Relaxed structures from a DFT study of interstitial O near the interface of amorphous HfO2 on amorphous InGaZnO4

They can include metastable forms and reference structures, such as a clean host or a free molecule. Learned potentials proposed many of the starting structures, and made any amorphous part.

A periodic cell (Ga20Hf40In20O161Zn20), relaxed in r2SCAN:
261
Lattice="11 0 0 0 11 0 0 0 26.3517" pbc="T T T"
O 7.805 1.02 0.046
O 6.041 8.366 0.114
In 1.732 9.288 0.214
O 5.177 0.037 0.435
O 4.355 5.679 0.459
Ga 0.886 4.351 0.726
O 3.43 8.232 0.68
In 9.432 2.165 0.817
O 10.405 5.604 0.903
Zn 5.286 1.976 0.974
O 0.218 7.954 1.103
O 7.621 9.76 1.525
Zn 6.972 7.479 1.6
O 7.136 5.394 1.72
In 4.848 9.532 1.811
In 9.702 9.583 1.831
O 0.759 10.27 1.824
In 1.897 0.998 1.892
Zn 7.292 0.57 2.106
O 3.688 2.089 2.146
O 0.937 2.904 2.067
O 1.839 5.349 2.072
Ga 8.966 5.515 2.207
In 3.627 6.583 2.241
O 8.792 7.443 2.268
O 6.628 2.388 2.376
O 9.204 3.644 2.528
Ga 0.628 6.775 2.472
O 9.293 0.836 2.587
Zn 2.901 3.691 2.805
O 5.359 7.713 2.802
O 3.216 10.411 2.827
Zn 6.163 4.169 2.963
O 1.964 7.816 3.151
O 5.862 10.804 3.384
O 4.4 4.756 3.49
O 10.441 5.91 3.637
Ga 1.621 9.616 3.589
Zn 4.276 0.91 3.671
In 10.989 3.827 3.723
Zn 8.174 2.477 3.883
O 10.326 9.296 3.897
O 1.231 0.615 4.051
O 7.686 6.03 4.514
In 9.144 7.619 4.519
In 10.196 0.385 4.564
O 1.885 3.973 4.747
In 5.809 7.258 4.793
O 3.682 6.794 4.941
Ga 6.843 10.398 4.857
O 6.757 3.367 4.981
O 7.329 8.682 5.008
O 9.996 2.707 5.117
O 8.164 0.705 5.192
O 3.825 1.778 5.302
O 2.056 9.446 5.442
In 3.783 4.792 5.585
O 1.563 3.05 5.877
Ga 7.315 4.866 5.889
Zn 5.477 2.182 6.043
In 2.021 0.793 6.069
Ga 2.987 8.007 6.102
O 5.981 0.121 6.321
O 5.692 5.671 6.322
O 9.96 7.56 6.466
O 10.966 10.823 6.461
O 4.756 8.502 6.674
Ga 10.784 3.088 6.842
Zn 0.417 8.877 6.755
Ga 7.793 1.044 7.061
O 8.34 4.978 7.405
O 1.843 7.453 7.411
Ga 4.861 10.182 7.446
O 0.07 4.806 7.494
O 3.357 4.555 7.584
Ga 9.793 6.152 7.598
O 9.234 2.234 7.688
O 6.5 2.303 7.667
Zn 5.552 7.021 7.744
O 3.136 10.799 7.673
O 0.932 1.859 7.809
Zn 1.765 5.618 8.078
O 8.468 10.649 8.059
In 10.399 0.459 8.456
O 7.199 7.333 8.681
O 0.599 9.592 8.825
In 7.868 3.492 8.893
O 5.731 10.449 9.024
Zn 2.05 2.292 9.24
Ga 2.385 10.056 9.228
Ga 4.237 4.562 9.286
O 4.527 6.478 9.271
O 10.252 6.739 9.345
In 7.559 9.252 9.254
Zn 5.52 1.426 9.43
O 3.957 2.704 9.573
O 6.128 4.512 10.003
O 3.639 8.936 9.971
O 2.424 5.405 10.116
Ga 10.903 8.393 10.07
O 7.202 1.993 10.241
O 2.203 0.473 10.341
O 10.086 0.982 10.443
In 6.35 6.634 10.55
Ga 3.156 7.171 10.529
O 9.015 4.01 10.602
O 9.275 9.095 10.605
Ga 9.651 5.73 10.786
O 1.365 2.76 11.021
O 1.396 7.926 11.069
O 6.487 8.813 11.084
Ga 4.909 9.87 11.089
O 5.109 0.692 11.316
In 8.291 0.668 11.36
Zn 0.657 0.635 11.565
In 3.437 1.851 11.616
O 8.197 6.472 11.619
Zn 6.808 3.392 11.671
Ga 1.732 4.434 11.66
O 0.017 5.229 11.909
O 4.556 6.777 11.879
O 3.521 3.938 12.159
In 9.885 3.236 12.431
In 8.584 8.473 12.549
O 0.293 9.97 12.566
O 4.216 9.432 12.767
O 7.934 2.191 12.878
Ga 4.493 5.256 12.883
Ga 1.063 8.341 12.957
O 8.069 10.524 13.032
O 6.213 4.553 13.142
O 10.788 1.572 13.22
O 2.681 1.032 13.364
O 2.017 6.707 13.444
O 10.394 7.502 13.359
Zn 5.512 8.267 13.46
O 1.191 3.94 13.608
Zn 7.774 5.813 13.711
O 7.213 7.643 13.835
O 9.396 4.611 13.98
Zn 10.281 10.731 13.955
Hf 0.224 5.74 14.129
Zn 3.289 10.321 14.165
Hf 1.437 2.139 14.465
Hf 7.43 0.984 14.616
O 4.268 5.529 14.715
O 1.851 8.866 14.744
O 5.663 2.268 15.054
Hf 2.992 7.142 15.264
O 4.71 8.231 15.305
Hf 5.68 4.246 15.388
O 8.979 10.895 15.389
O 0.681 0.324 15.531
O 8.441 2.369 15.717
O 7.349 5.219 15.68
O 6.102 10.844 15.72
O 1.648 5.67 15.831
O 2.886 2.63 15.854
O 0.104 2.801 15.939
O 10.199 6.028 15.914
O 3.371 10.731 16.073
Hf 9.193 4.278 16.192
Hf 4.526 1.278 16.512
Hf 10.01 1.165 16.578
Hf 1.305 9.737 16.712
Hf 5.832 9.053 16.762
O 7.512 8.067 16.918
O 2.405 7.859 17.138
O 10.804 8.267 17.135
O 5.383 4.268 17.325
Hf 0.601 6.418 17.448
Hf 1.761 3.353 17.48
O 10.882 4.346 17.653
O 10.466 10.607 17.833
O 5.084 7.402 17.895
O 5.84 1.463 18.037
O 8.307 4.618 17.962
Hf 6.737 6.107 18.136
Hf 9.034 8.759 18.132
O 9.326 1.991 18.304
O 3.462 2.278 18.269
O 2.244 10.262 18.353
O 5.101 9.91 18.53
O 2.11 5.143 18.558
O 7.953 10.407 18.569
O 1.019 1.976 18.657
Hf 3.538 8.493 19.003
Hf 5.209 3.213 19.144
O 8.108 7.182 19.187
Hf 9.818 3.795 19.303
O 10.581 6.117 19.322
Hf 9.645 0.434 19.643
Hf 6.293 0.242 19.748
Hf 2.545 0.84 19.676
O 5.831 5.287 19.689
O 1.654 7.763 19.682
O 9.967 8.897 19.98
O 6.833 2.496 20.156
O 4.544 1.262 20.375
Hf 1.378 5.758 20.375
O 8.626 4.788 20.549
O 0.486 0.166 20.613
O 2.977 9.913 20.614
O 0.42 4.025 20.73
O 4.254 7.585 20.654
O 9.664 2.215 20.773
O 4.152 3.821 20.784
O 8.091 0.163 20.932
Hf 9.25 6.706 20.904
Hf 0.785 9.114 21.032
O 2.252 1.988 21.383
O 5.965 9.909 21.447
Hf 4.668 5.708 21.582
Hf 7.53 3.528 21.724
O 0.154 7.013 21.755
Hf 0.362 2.231 21.873
O 7.878 7.811 21.861
O 2.544 5.923 21.988
Hf 4.163 9.203 22.247
Hf 4.106 2.321 22.312
O 6.505 5.186 22.284
Hf 7.875 9.764 22.394
O 2.065 8.674 22.601
O 10.049 9.539 22.568
O 3.995 0.203 22.834
O 6.142 2.4 22.857
O 8.952 5.641 22.883
O 5.077 7.362 23.096
O 4.141 4.272 23.206
O 8.683 2.899 23.269
O 0.595 0.804 23.454
O 0.377 3.382 23.534
Hf 1.517 6.947 23.45
Hf 7.236 6.7 23.566
O 8.495 0.109 24.007
O 7.248 8.735 24.123
O 3.248 2.112 24.298
Hf 9.676 4.413 24.358
Hf 10.379 10.406 24.364
O 6.096 0.274 24.53
O 3.936 9.237 24.517
Hf 7.275 1.965 24.553
O 0.082 6.009 24.609
O 2.936 6.313 24.707
Hf 4.099 0.218 24.854
O 5.876 5.805 24.897
O 0.593 8.615 24.874
Hf 1.183 2.052 25.008
Hf 3.999 4.323 25.172
O 8.472 6.303 25.292
Hf 4.561 7.387 25.324
O 8.24 3.556 25.644
O 5.572 3.036 25.711
Hf 7.234 10.002 25.788
O 10.749 0.812 25.913
Hf 10.137 7.268 25.869
O 9.285 9.243 25.901
O 10.753 3.338 25.966
O 2.256 3.684 26.016
O 2.351 0.367 26.091
Zn 6.841 4.798 26.26

A periodic cell (Ga20Hf40In20O161Zn20), relaxed in r2SCAN:
261
Lattice="11 0 0 0 11 0 0 0 26.3517" pbc="T T T"
O 7.859 1.064 0.054
O 6.04 8.409 0.106
In 1.719 9.319 0.209
O 4.374 5.708 0.428
O 5.174 0.087 0.454
Ga 0.866 4.355 0.683
O 3.426 8.269 0.659
In 9.527 2.172 0.869
O 10.382 5.623 0.863
Zn 5.254 2.025 0.968
O 0.194 7.979 1.107
O 7.625 9.793 1.525
Zn 6.959 7.509 1.59
O 7.158 5.441 1.675
In 4.829 9.569 1.81
In 9.69 9.577 1.849
O 0.742 10.295 1.825
In 1.878 1.046 1.886
O 0.752 2.845 1.943
O 1.828 5.37 1.97
Zn 7.282 0.609 2.087
O 3.653 2.169 2.147
Ga 8.981 5.532 2.189
In 3.623 6.601 2.186
O 8.767 7.469 2.296
O 6.594 2.418 2.373
O 9.215 3.683 2.534
Ga 0.635 6.779 2.451
O 9.259 0.868 2.644
O 5.334 7.748 2.782
O 3.195 10.462 2.827
Zn 2.956 3.782 2.872
Zn 6.18 4.216 2.89
O 1.976 7.825 3.118
O 5.85 10.842 3.384
O 4.5 4.894 3.472
Ga 1.6 9.614 3.544
Zn 4.28 0.979 3.643
O 10.439 5.942 3.619
In 0.089 3.861 3.717
Zn 8.181 2.507 3.84
O 10.317 9.298 3.923
O 1.185 0.62 4.051
O 1.968 3.997 4.541
O 7.645 5.983 4.517
In 9.097 7.609 4.508
In 10.172 0.378 4.605
In 5.75 7.154 4.742
Ga 6.808 10.357 4.849
O 6.766 3.269 5.021
O 3.636 6.796 4.982
O 7.247 8.626 4.994
O 9.959 2.755 5.055
O 8.156 0.627 5.237
O 3.768 1.755 5.322
O 2.05 9.427 5.419
In 3.609 4.771 5.564
Ga 7.243 4.811 5.877
In 2.08 0.585 5.984
Zn 5.433 2.168 6.05
Ga 2.962 7.995 6.146
O 5.942 0.081 6.331
O 5.62 5.594 6.326
O 9.866 7.598 6.485
O 10.991 10.817 6.527
O 4.709 8.476 6.742
O 1.142 2.353 6.831
Ga 10.428 3.213 6.788
Zn 0.366 8.851 6.785
Ga 7.704 0.979 7.065
O 0.002 4.852 7.384
O 8.342 4.892 7.363
O 1.773 7.441 7.418
Ga 4.84 10.151 7.486
O 3.273 4.499 7.607
Ga 9.704 6.183 7.603
O 9.162 2.181 7.694
O 6.443 2.252 7.701
Zn 5.55 6.971 7.722
O 3.112 10.784 7.718
Zn 1.704 5.587 8.079
O 8.418 10.613 8.082
O 0.837 1.956 8.225
In 10.332 0.398 8.486
O 7.213 7.267 8.664
In 7.8 3.475 8.909
O 0.587 9.578 8.871
O 5.718 10.412 9.057
Ga 4.21 4.551 9.277
O 4.516 6.446 9.262
O 10.251 6.704 9.346
In 7.542 9.19 9.263
Ga 2.371 10.021 9.277
Zn 2.218 2.227 9.398
Zn 5.537 1.378 9.466
O 4.043 2.698 9.649
O 6.132 4.496 10.006
O 3.638 8.89 9.978
O 2.421 5.354 10.146
Ga 10.895 8.359 10.095
O 7.209 1.968 10.265
O 2.287 0.412 10.433
O 10.094 0.954 10.466
Ga 3.15 7.129 10.54
O 9.018 3.975 10.586
In 6.347 6.596 10.553
O 9.261 9.065 10.604
Ga 9.653 5.69 10.791
O 1.424 2.68 11.137
O 1.393 7.891 11.077
O 6.476 8.759 11.083
Ga 4.902 9.828 11.099
O 5.162 0.644 11.369
In 8.295 0.639 11.379
Zn 0.682 0.635 11.589
O 8.202 6.444 11.618
In 3.52 1.813 11.743
Zn 6.811 3.369 11.688
Ga 1.748 4.387 11.712
O 0.018 5.178 11.911
O 4.554 6.744 11.873
O 3.543 3.904 12.215
In 9.876 3.212 12.441
In 8.587 8.445 12.557
O 0.289 9.95 12.564
O 4.206 9.39 12.773
O 7.937 2.168 12.887
Ga 4.505 5.245 12.902
Ga 1.069 8.327 12.966
O 8.057 10.49 13.039
O 6.224 4.539 13.145
O 10.784 1.556 13.241
O 10.398 7.479 13.348
O 2.705 0.992 13.44
O 2.021 6.69 13.451
Zn 5.519 8.249 13.474
O 1.202 3.933 13.639
Zn 7.783 5.791 13.718
O 7.215 7.617 13.838
O 9.401 4.592 13.985
Zn 10.289 10.709 13.966
Hf 0.227 5.724 14.138
Zn 3.311 10.271 14.203
Hf 1.432 2.122 14.486
Hf 7.426 0.967 14.623
O 4.284 5.529 14.729
O 1.846 8.849 14.748
O 5.655 2.257 15.051
Hf 2.993 7.13 15.275
O 4.703 8.235 15.308
Hf 5.687 4.233 15.398
O 8.976 10.879 15.389
O 0.679 0.311 15.536
O 8.433 2.357 15.719
O 7.355 5.207 15.681
O 6.095 10.834 15.717
O 1.649 5.661 15.837
O 2.882 2.624 15.866
O 0.099 2.79 15.949
O 10.197 6.018 15.913
O 3.372 10.711 16.102
Hf 9.196 4.264 16.2
Hf 4.52 1.271 16.519
Hf 10.003 1.155 16.579
Hf 1.302 9.731 16.726
Hf 5.83 9.049 16.771
O 7.51 8.063 16.916
O 2.401 7.855 17.142
O 10.799 8.262 17.131
O 5.383 4.266 17.327
Hf 1.763 3.354 17.491
Hf 0.598 6.416 17.452
O 10.884 4.345 17.654
O 10.471 10.603 17.832
O 5.082 7.401 17.893
O 5.843 1.464 18.03
O 8.306 4.616 17.961
Hf 6.742 6.108 18.137
Hf 9.032 8.76 18.133
O 9.328 1.99 18.298
O 3.465 2.277 18.272
O 2.234 10.26 18.364
O 5.103 9.912 18.532
O 2.112 5.148 18.558
O 7.954 10.409 18.559
O 1.021 1.978 18.665
Hf 3.541 8.497 19.007
Hf 5.212 3.213 19.147
O 8.108 7.185 19.186
Hf 9.821 3.793 19.305
O 10.582 6.127 19.319
Hf 9.656 0.433 19.642
Hf 6.301 0.247 19.746
Hf 2.553 0.842 19.681
O 5.836 5.289 19.686
O 1.657 7.771 19.682
O 9.969 8.913 19.975
O 6.84 2.502 20.151
O 4.556 1.272 20.372
Hf 1.381 5.767 20.376
O 8.629 4.792 20.541
O 0.496 0.169 20.612
O 4.26 7.591 20.648
O 2.991 9.923 20.613
O 0.424 4.033 20.718
O 9.675 2.214 20.76
O 4.156 3.83 20.78
O 8.098 0.174 20.923
Hf 9.253 6.71 20.905
Hf 0.788 9.122 21.031
O 2.264 1.994 21.379
O 5.974 9.924 21.439
Hf 4.672 5.718 21.578
Hf 7.529 3.54 21.721
O 0.16 7.026 21.748
O 7.885 7.835 21.848
Hf 0.372 2.238 21.863
O 2.548 5.933 21.983
Hf 4.173 9.223 22.247
Hf 4.118 2.333 22.311
O 6.511 5.204 22.275
Hf 7.884 9.782 22.391
O 2.072 8.69 22.596
O 10.054 9.552 22.564
O 4.018 0.223 22.831
O 6.154 2.419 22.861
O 8.956 5.666 22.858
O 5.08 7.387 23.082
O 8.706 2.904 23.243
O 4.148 4.289 23.199
O 0.6 0.816 23.441
Hf 1.526 6.963 23.444
O 0.4 3.402 23.503
Hf 7.241 6.729 23.551
O 8.502 0.129 24.004
O 7.242 8.767 24.114
O 3.255 2.122 24.286
Hf 9.683 4.428 24.329
Hf 10.384 10.425 24.361
O 3.949 9.265 24.502
O 6.108 0.311 24.556
Hf 7.303 1.996 24.562
O 0.089 6.026 24.59
O 2.946 6.339 24.697
Hf 4.111 0.242 24.857
O 5.883 5.84 24.874
O 0.6 8.634 24.867
Hf 1.191 2.07 24.987
Hf 3.998 4.349 25.163
O 8.473 6.358 25.26
Hf 4.574 7.419 25.304
O 8.229 3.612 25.593
O 5.568 3.068 25.708
Hf 10.143 7.286 25.848
Hf 7.255 10.033 25.787
O 10.778 0.819 25.908
O 10.735 3.357 25.899
O 9.289 9.265 25.894
O 2.252 3.698 25.986
O 2.366 0.386 26.095
Zn 6.846 4.833 26.228

A periodic cell (Ga20Hf40In20O161Zn20), relaxed in r2SCAN:
261
Lattice="11 0 0 0 11 0 0 0 26.3517" pbc="T T T"
O 7.879 1.066 0.052
O 6.028 8.428 0.107
In 1.701 9.318 0.23
O 4.377 5.711 0.412
O 5.136 0.121 0.466
O 3.41 8.258 0.645
Ga 0.859 4.336 0.71
O 10.357 5.601 0.837
In 9.55 2.163 0.877
Zn 5.157 2.059 0.974
O 0.186 7.948 1.117
O 7.655 9.806 1.49
O 7.166 5.455 1.642
Zn 6.924 7.5 1.593
In 9.678 9.492 1.841
In 4.803 9.558 1.777
O 0.689 10.292 1.823
In 1.84 1.04 1.923
Zn 7.226 0.629 2.004
O 0.691 2.822 1.969
O 1.811 5.37 1.97
O 3.605 2.175 2.206
Ga 8.984 5.558 2.182
In 3.613 6.584 2.175
O 6.531 2.467 2.337
O 8.732 7.477 2.296
Ga 0.641 6.77 2.489
O 9.222 3.722 2.569
O 9.141 0.99 2.733
Zn 6.122 4.274 2.813
O 5.308 7.759 2.792
O 3.166 10.438 2.82
Zn 2.937 3.783 2.989
O 1.972 7.839 3.121
O 5.87 10.857 3.3
O 4.483 4.944 3.45
Zn 4.271 0.891 3.644
O 10.405 5.961 3.623
Ga 1.575 9.614 3.578
Zn 8.124 2.526 3.695
In 0.043 3.858 3.778
O 10.216 9.304 3.927
O 1.113 0.518 4.076
O 7.596 6.026 4.519
In 9.03 7.626 4.529
In 10.083 0.375 4.607
O 1.892 4.147 4.575
In 5.678 7.152 4.771
Ga 6.719 10.37 4.852
O 6.939 3.292 5.001
O 3.581 6.767 5.035
O 7.172 8.647 5.041
O 3.245 1.726 5.077
O 10.216 2.624 5.225
O 8.084 0.561 5.383
O 1.964 9.376 5.455
In 3.566 4.766 5.68
Ga 7.265 4.853 5.89
O 5.478 0.149 5.975
Zn 5.752 2.123 5.977
O 3.937 2.647 5.984
In 1.847 0.502 6.123
Ga 2.919 7.98 6.193
O 5.617 5.571 6.361
O 9.846 7.533 6.487
O 10.851 10.76 6.55
O 4.688 8.444 6.738
Zn 0.296 8.813 6.821
Ga 10.694 3.102 6.944
Ga 7.978 1.019 7.189
O 8.322 4.906 7.404
Ga 4.792 10.173 7.368
O 0.061 4.815 7.47
O 1.743 7.507 7.508
O 1.02 1.933 7.63
Ga 9.726 6.126 7.618
O 6.597 2.145 7.714
O 3.182 4.624 7.734
Zn 5.542 6.968 7.749
O 3.06 10.713 7.707
O 9.297 2.229 7.849
Zn 1.666 5.707 8.243
O 8.561 10.645 8.231
In 10.5 0.47 8.581
O 7.212 7.269 8.684
O 5.803 10.444 8.837
In 7.795 3.495 8.948
O 0.572 9.586 8.891
Zn 2.112 2.349 9.123
In 7.535 9.201 9.242
Ga 4.196 4.576 9.323
O 4.531 6.484 9.325
Ga 2.37 9.999 9.287
Zn 5.533 1.358 9.386
O 10.267 6.709 9.357
O 4 2.689 9.55
O 6.109 4.5 10.024
O 3.654 8.932 10.032
Ga 10.878 8.377 10.12
O 2.409 5.456 10.217
O 2.14 0.491 10.284
O 7.163 1.978 10.303
O 10.096 1.034 10.528
O 9.014 4.003 10.594
In 6.35 6.615 10.571
Ga 3.17 7.176 10.605
O 9.249 9.072 10.639
Ga 9.644 5.715 10.806
O 1.404 2.789 10.925
O 1.396 7.955 11.095
O 6.468 8.808 11.066
O 5.062 0.634 11.244
Ga 4.893 9.823 11.174
In 8.278 0.625 11.363
In 3.417 1.842 11.546
Zn 0.688 0.646 11.613
O 8.194 6.463 11.638
Zn 6.752 3.338 11.716
Ga 1.732 4.417 11.688
O 0 5.201 11.928
O 4.577 6.778 11.936
O 3.555 3.911 12.137
In 9.846 3.207 12.42
In 8.59 8.464 12.587
O 0.277 9.966 12.575
O 4.221 9.407 12.837
O 7.931 2.159 12.896
Ga 4.491 5.231 12.9
Ga 1.06 8.343 12.983
O 8.029 10.502 13.045
O 10.81 1.593 13.235
O 6.214 4.534 13.156
O 2.659 1.019 13.306
O 2.017 6.703 13.449
O 10.397 7.489 13.367
Zn 5.512 8.223 13.517
O 1.247 3.942 13.596
Zn 7.782 5.789 13.714
O 7.223 7.62 13.858
O 9.405 4.587 13.982
Zn 10.312 10.745 13.977
Hf 0.229 5.722 14.126
Zn 3.271 10.338 14.183
Hf 1.472 2.145 14.465
Hf 7.441 0.968 14.632
O 4.268 5.517 14.726
O 1.851 8.864 14.747
O 5.679 2.258 15.065
Hf 2.99 7.133 15.271
O 4.711 8.211 15.342
Hf 5.682 4.235 15.401
O 9.002 10.89 15.391
O 0.706 0.328 15.523
O 8.462 2.361 15.719
O 7.355 5.205 15.674
O 6.109 10.832 15.729
O 2.92 2.635 15.843
O 1.653 5.654 15.831
O 0.134 2.809 15.926
O 10.204 6.021 15.906
O 3.369 10.741 16.075
Hf 9.197 4.273 16.191
Hf 4.545 1.271 16.525
Hf 10.036 1.174 16.574
Hf 1.306 9.736 16.72
Hf 5.848 9.046 16.78
O 7.52 8.045 16.919
O 2.402 7.853 17.137
O 10.806 8.262 17.124
O 5.393 4.277 17.334
Hf 0.602 6.415 17.443
Hf 1.779 3.361 17.471
O 10.89 4.341 17.65
O 10.488 10.606 17.814
O 5.097 7.407 17.914
O 5.867 1.474 18.037
O 8.312 4.614 17.956
Hf 6.75 6.107 18.14
Hf 9.042 8.755 18.127
O 9.337 1.979 18.295
O 3.48 2.28 18.262
O 2.252 10.26 18.352
O 2.119 5.148 18.55
O 5.104 9.925 18.523
O 7.957 10.399 18.549
O 1.035 1.975 18.633
Hf 3.548 8.498 19.005
Hf 5.224 3.218 19.151
O 8.123 7.184 19.19
Hf 9.828 3.777 19.296
O 10.59 6.133 19.311
Hf 9.669 0.415 19.636
Hf 6.313 0.251 19.743
Hf 2.564 0.845 19.671
O 5.843 5.293 19.692
O 1.666 7.772 19.679
O 9.981 8.947 19.962
O 6.848 2.505 20.163
O 4.564 1.272 20.367
Hf 1.385 5.763 20.366
O 8.633 4.778 20.526
O 0.515 0.172 20.602
O 4.264 7.594 20.647
O 2.998 9.927 20.608
O 0.427 4.03 20.711
O 9.692 2.2 20.754
O 4.159 3.829 20.778
O 8.108 0.167 20.916
Hf 9.261 6.687 20.9
Hf 0.799 9.125 21.023
O 2.272 1.995 21.37
O 5.984 9.919 21.436
Hf 4.673 5.718 21.574
Hf 7.541 3.541 21.731
O 0.162 7.026 21.74
O 7.907 7.824 21.847
Hf 0.382 2.231 21.862
O 2.551 5.932 21.974
Hf 4.18 9.227 22.244
Hf 4.123 2.331 22.311
O 6.51 5.2 22.273
Hf 7.895 9.773 22.382
O 2.078 8.691 22.59
O 10.066 9.55 22.556
O 4.03 0.226 22.83
O 8.955 5.628 22.841
O 6.158 2.421 22.867
O 5.078 7.383 23.075
O 8.715 2.88 23.245
O 4.146 4.285 23.197
O 0.61 0.806 23.44
Hf 1.532 6.963 23.434
O 0.407 3.391 23.504
Hf 7.248 6.718 23.542
O 8.503 0.106 24.007
O 7.234 8.756 24.102
O 3.252 2.118 24.287
Hf 9.69 4.413 24.327
Hf 10.396 10.409 24.356
O 3.956 9.266 24.495
O 6.11 0.308 24.573
Hf 7.303 1.993 24.566
O 0.097 6.012 24.567
O 2.949 6.333 24.688
Hf 4.109 0.24 24.863
O 5.891 5.848 24.867
O 0.615 8.622 24.869
Hf 1.194 2.058 24.993
Hf 3.98 4.35 25.162
O 8.485 6.354 25.231
Hf 4.576 7.417 25.29
O 8.228 3.609 25.587
O 5.554 3.076 25.711
Hf 10.157 7.261 25.833
Hf 7.281 10.019 25.765
O 10.771 0.807 25.905
O 10.739 3.344 25.901
O 9.298 9.233 25.865
O 2.249 3.682 26.005
O 2.357 0.381 26.105
Zn 6.837 4.818 26.211
